Computed values

VASP (PBE+U) run on Ge in GaN finished: E_t − E_v = 1.640 eV, decimal logarithm of the coefficient of hole capture = -13.5 cm³/s, radiative capture coefficient for electrons = 0.164 10⁻¹³ cm³/s